Computed values

At the r2SCAN meta-GGA level, LiBH3 in C2/c shows a wavenumber of the most intense Raman band in the 1500–3000 cm⁻¹ region of 2344 cm-1, a Raman efficiency of the most intense line between 1500 and 3000 cm⁻¹ of 226.1 10⁻⁹ per cm and steradian, a combined scattering efficiency of all Raman peaks from 1500 to 3000 cm⁻¹ (longitudinal optical phonons omitted) of 721.1 10⁻⁹ per cm and steradian and a Raman area ratio A_peak/A_total (strongest peak within 1500–3000 cm⁻¹ over full spectrum) of 23 %.

At the r2SCAN meta-GGA level, RbAuH2 in I4/mcm shows a wavenumber of the most intense Raman band in the 1500–3000 cm⁻¹ region of 1990 cm-1, a Raman efficiency of the most intense line between 1500 and 3000 cm⁻¹ of 2516.0 10⁻⁹ per cm and steradian, a combined scattering efficiency of all Raman peaks from 1500 to 3000 cm⁻¹ (longitudinal optical phonons omitted) of 4312.6 10⁻⁹ per cm and steradian and a Raman area ratio A_peak/A_total (strongest peak within 1500–3000 cm⁻¹ over full spectrum) of 58 %.

At the r2SCAN meta-GGA level, RbGaH4 in F-43m shows a wavenumber of the most intense Raman band in the 1500–3000 cm⁻¹ region of 1868 cm-1, a Raman efficiency of the most intense line between 1500 and 3000 cm⁻¹ of 519.5 10⁻⁹ per cm and steradian, a combined scattering efficiency of all Raman peaks from 1500 to 3000 cm⁻¹ (longitudinal optical phonons omitted) of 681.7 10⁻⁹ per cm and steradian and a Raman area ratio A_peak/A_total (strongest peak within 1500–3000 cm⁻¹ over full spectrum) of 59 %.